CCSD(T)//ωB97X-D3(BJ) gives the gas-phase dissociative electron attachment e⁻ + SiCpH → SiCp + H⁻ (remark: not checked against measurements) a thermochemical threshold energy at 0 K of 2.40 eV. PBE0-D3(BJ)//ωB97X-D3(BJ) gives the gas-phase dissociative electron attachment e⁻ + Ga(MeCp)Me2 → GaMe2⁻ + MeCp (remark: not checked against measurements) a thermochemical threshold energy at 0 K of 1.95 eV.